Crystal; System; Theory; Remark; Segregation energy from the same sort of site in bulk TiSi2 (negative if bound) (most stable site) [eV]
O_i at the (113) twin boundary in TiSi₂ (C54); coverage of 1.4 solute atoms per nm², with c the longest axis and a the shortest; RPBE; not checked against measurements; -1.96